First-principles data

α-GeSe (space group Pnma), Al on Ge's site, in the growth that favours it most, with chemical potentials relative to the elements of -1.81 eV for Al and 0 eV for Ge / r2SCAN+rVV10 with HSE06 band edges (remark: not checked against measurements) / charge-state +1 formation energy (E<sub>F</sub> at the VB maximum) 1.06 eV / charge-state 0 formation energy (E<sub>F</sub> at the VB maximum) 1.56 eV / charge-state -1 formation energy (E<sub>F</sub> at the VB maximum) 2.31 eV / formation energy ΔE<sub>f</sub> with the Fermi level at the center of the bandgap 1.56 eV
CuAu-I AlGaAs<sub>2</sub>, carbon dopant on a gallium site (C<sub>Ga</sub>), ordered alloy, at the chemical-potential limit that minimizes the defect formation energy, μ_C = 0 eV and μ_Ga = -0.9 eV referenced to the elements / r2SCAN with HSE06 band edges (remark: not checked against measurements) / charge-state +1 formation energy (E<sub>F</sub> at the VB maximum) 3.20 eV / charge-state 0 formation energy (E<sub>F</sub> at the VB maximum) 4.33 eV / charge-state -1 formation energy (E<sub>F</sub> at the VB maximum) 5.86 eV / charge-state -2 formation energy (E<sub>F</sub> at the VB maximum) 8.03 eV / charge-state -3 formation energy (E<sub>F</sub> at the VB maximum) 10.33 eV / formation energy ΔE<sub>f</sub> with the Fermi level at the center of the bandgap 4.12 eV
orthorhombic Ta<sub>3</sub>N<sub>5</sub> (space group Cmcm, #63), molybdenum interstitial (Mo<sub>i</sub>), μ_Mo − μ_Mo(elemental) = -0.08 eV / r2SCAN with HSE06 band edges (remark: a lower state may be missing; not checked against measurements) / charge-state +3 formation energy (E<sub>F</sub> at the VB maximum) -3.39 eV / charge-state +2 formation energy (E<sub>F</sub> at the VB maximum) -1.99 eV / charge-state +1 formation energy (E<sub>F</sub> at the VB maximum) -0.09 eV / charge-state 0 formation energy (E<sub>F</sub> at the VB maximum) 1.77 eV
rhombohedral GaInZnO<sub>4</sub> (space group R3m, #160), manganese dopant on a zinc site (Mn<sub>Zn</sub>), under the most favourable growth conditions for the dopant, Δμ_Mn = -0.93 eV and Δμ_Zn = -0.21 eV relative to the elemental phases / r2SCAN with HSE06 band edges (remark: an unsure finite-size correction; not checked against measurements) / charge-state +3 formation energy (E<sub>F</sub> at the VB maximum) -4.55 eV
alpha-quartz SiO2 (space group P3221), interstitial B, in the growth that favours it most, with chemical potentials relative to the elements of -0.12 eV for B / r2SCAN with HSE06 band edges (remark: a lower state may be missing; not checked against measurements) / charge-state +1 formation energy (E<sub>F</sub> at the VB maximum) -0.26 eV / charge-state 0 formation energy (E<sub>F</sub> at the VB maximum) 4.59 eV / charge-state -1 formation energy (E<sub>F</sub> at the VB maximum) 9.37 eV / charge-state -2 formation energy (E<sub>F</sub> at the VB maximum) 16.74 eV / formation energy ΔE<sub>f</sub> with the Fermi level at the center of the bandgap 3.64 eV
rutile MgF<sub>2</sub> (space group P4<sub>2</sub>/mnm, #136), tungsten dopant on a magnesium site (W<sub>Mg</sub>), μ<sub>i</sub> = μ<sub>i</sub>(pure element) for every species / HSE06 (remark: a hybrid suits this metal reservoir poorly; not checked against measurements) / charge-state 0 formation energy (E<sub>F</sub> at the VB maximum) 9.17 eV / charge-state -2 formation energy (E<sub>F</sub> at the VB maximum) 27.57 eV
zinc-blende GaSb (space group F-43m, #216), sulfur dopant on an antimony site (S<sub>Sb</sub>), under the most favourable growth conditions for the dopant, Δμ_S = -1.13 eV and Δμ_Sb = 0 eV relative to the elemental phases / r2SCAN+rVV10 with HSE06 band edges (remark: an unsure finite-size correction; not checked against measurements) / charge-state +1 formation energy (E<sub>F</sub> at the VB maximum) 0.75 eV / charge-state -1 formation energy (E<sub>F</sub> at the VB maximum) 2.66 eV / formation energy ΔE<sub>f</sub> with the Fermi level at the center of the bandgap 1.19 eV
zinc-blende InSb (space group F-43m, #216), magnesium interstitial (Mg<sub>i</sub>), dopant-favourable growth limit, μ_Mg − μ_Mg(elemental) = -0.55 eV / r2SCAN+rVV10 with HSE06 band edges (remark: an unsure finite-size correction; a lower state may be missing; not checked against measurements) / charge-state +2 formation energy (E<sub>F</sub> at the VB maximum) 0.17 eV / formation energy ΔE<sub>f</sub> with the Fermi level at the center of the bandgap 0.53 eV
LiNbO3-type TaLiO<sub>3</sub>, nitrogen interstitial (N<sub>i</sub>), dopant-favourable growth limit, μ_N − μ_N(elemental) = -1.03 eV / r2SCAN with HSE06 band edges (remark: a lower state may be missing; not checked against measurements) / charge-state +3 formation energy (E<sub>F</sub> at the VB maximum) -1.69 eV / charge-state +2 formation energy (E<sub>F</sub> at the VB maximum) 0.47 eV / charge-state +1 formation energy (E<sub>F</sub> at the VB maximum) 3.11 eV / charge-state 0 formation energy (E<sub>F</sub> at the VB maximum) 5.45 eV / charge-state -1 formation energy (E<sub>F</sub> at the VB maximum) 8.75 eV / charge-state -2 formation energy (E<sub>F</sub> at the VB maximum) 13.11 eV
wurtzite AlN (space group P6<sub>3</sub>mc, #186), cadmium dopant on an aluminum site (Cd<sub>Al</sub>), under the most favourable growth conditions for the dopant, Δμ_Cd = 0 eV and Δμ_Al = -2.23 eV relative to the elemental phases / r2SCAN with HSE06 band edges + a polaron self-interaction correction (remark: not converged with the cell's size; not checked against measurements) / charge-state 0 formation energy (E<sub>F</sub> at the VB maximum) 4.17 eV
rhombohedral TiZrPb<sub>2</sub>O<sub>6</sub> (space group R3m, #160), aluminum dopant on a titanium site (Al<sub>Ti</sub>), under the most favourable growth conditions for the dopant, Δμ_Al = -6.62 eV and Δμ_Ti = -8.05 eV relative to the elemental phases / r2SCAN with HSE06 band edges + a polaron self-interaction correction (remark: not checked against measurements) / charge-state 0 formation energy (E<sub>F</sub> at the VB maximum) 1.73 eV
rhombohedral AlF<sub>3</sub>, oxygen interstitial (O<sub>i</sub>), dopant-favourable growth limit, μ_O − μ_O(elemental) = -1.1 eV / r2SCAN with HSE06 band edges (remark: a lower state may be missing; not checked against measurements) / charge-state +1 formation energy (E<sub>F</sub> at the VB maximum) 2.17 eV / charge-state 0 formation energy (E<sub>F</sub> at the VB maximum) 4.13 eV / charge-state -1 formation energy (E<sub>F</sub> at the VB maximum) 10.16 eV / formation energy ΔE<sub>f</sub> with the Fermi level at the center of the bandgap 4.13 eV